Computed values

Q: What does r2SCAN+rVV10 give for the Mo/o-Hf$_{0.5}$Zr$_{0.5}$O$_{2}$/Mo stack in short circuit ((001)-oriented Pca2_1 film, (110)-oriented metal) (8 cation planes thick, ordered alloy, bcc Mo strained to fit the film, abrupt single-domain model, polarization counted from cubic fluorite, polarized from bottom to top, with one added O atom between cation planes 5 and 6 from the bottom, one per 79 Å², neutral cell, planes counted from the interface that the polarization points away from) (remark: not checked against measurements; the added atom left the layer that it was put in; the defect may be spread over several sites)?
A: The defect-induced band shift in cation layer 7 with respect to the Fermi level is 0.52 eV and the defect-induced band shift in cation layer 8 with respect to the Fermi level is 0.16 eV.